Computed values

crystal, system, functional, remark, result
H interstitial defect in amorphous InGaZnO4, sample mean, HISS + transition-state theory with r2SCAN prefactors, "a learned potential made the glass; the activation energy is too high, to judge by measurements", "log₁₀(D / cm² s⁻¹) at 100 °C for EF = E_CBM, including trapping at q = -1 -20.3"
interstitial H in amorphous SnO2, 156-atom sample no. 1, HSE06 (relaxed in HSE06) + transition-state theory with r2SCAN prefactors, "a learned potential made the glass; the activation energy is too high, to judge by measurements on In-Ga-Zn oxides", "log10(D [cm²/s]) (q = +1, T = 100 °C) -18.9; log10(D [cm²/s]) (q = +1, T = 200 °C) -15.2; log10(D [cm²/s]) (q = +1, T = 300 °C) -12.8; log10(D [cm²/s]) (q = +1, T = 400 °C) -11.1"
H interstitial in an amorphous In-Hf mixed oxide (In:Hf = 5:1 by moles of metal), 155-atom model no. 1, HSE06 + transition-state theory with r2SCAN prefactors, "a learned potential made the glass; the activation energy is too high, to judge by measurements on In-Ga-Zn oxides", "log10(D [cm²/s]) (q = +1, T = 100 °C) -18.5; log10(D [cm²/s]) (q = +1, T = 200 °C) -14.9; log10(D [cm²/s]) (q = +1, T = 300 °C) -12.5; log10(D [cm²/s]) (q = +1, T = 400 °C) -10.8"
H interstitial in an amorphous In-Ti mixed oxide (In:Ti = 5:1 by moles of metal), 155-atom model no. 5, HISS + transition-state theory with r2SCAN prefactors, "a learned potential made the glass; the activation energy is too high, to judge by measurements on In-Ga-Zn oxides", "log10(D [cm²/s]) (q = +1, T = 100 °C) -18.5; log10(D [cm²/s]) (q = +1, T = 200 °C) -14.8; log10(D [cm²/s]) (q = +1, T = 300 °C) -12.4; log10(D [cm²/s]) (q = +1, T = 400 °C) -10.6"
interstitial H in amorphous In-Ga oxide (In:Ga = 1:2), 180-atom sample no. 2, HSE06 + transition-state theory with r2SCAN prefactors, "a learned potential made the glass; the activation energy is too high, to judge by measurements", "log₁₀(D / cm² s⁻¹) at 100 °C for EF = E_CBM, including trapping at q = -1 -16.8; log₁₀(D / cm² s⁻¹) at 200 °C for EF = E_CBM, including trapping at q = -1 -13.6; log₁₀(D / cm² s⁻¹) at 300 °C for EF = E_CBM, including trapping at q = -1 -11.6; log₁₀(D / cm² s⁻¹) at 400 °C for EF = E_CBM, including trapping at q = -1 -10.2"
an O vacancy in amorphous In-Ga-Zn oxide (In:Ga:Zn = 10:1:1), 177-atom sample no. 7, r2SCAN + transition-state theory, a learned potential made the glass; not checked against measurements; the highest saddle's energy is only estimated; corrected for the glass's own relaxation, "log₁₀(D / cm² s⁻¹) at 200 °C for EF = E_CBM, including trapping at q = 0 -14.6"
H interstitial in an amorphous In-Ga mixed oxide (In:Ga = 1:1 by moles of metal), 180-atom model no. 6, HSE06 (relaxed in HSE06) + transition-state theory with r2SCAN prefactors, "a learned potential made the glass; the activation energy is too high, to judge by measurements", "log10(D [cm²/s]) (q = +1, T = 100 °C) -19.8; log10(D [cm²/s]) (q = +1, T = 200 °C) -15.9"